ABC-type thermal ALD of Rh on Rh(111) (A = Rh(CH$_2$CHCH$_2$)(CO)$_2$, B = O$_2$, C = NH$_3$), doses: 10 Pa for 2 s then 100 Pa for 10 s then 100 Pa for 10 s, with 5 s purges by a mean-field microkinetic model on rev-vdW-DF2 (worse than guessing on published processes) (remark: this model missed its lab check; depends on steps whose barriers are unknown; the model has no sink for the precursor's carbon, so any that stays limits growth; self-limited growth) => net growth per cycle (GPC) of Rh at 200 °C 4.1 atoms/nm²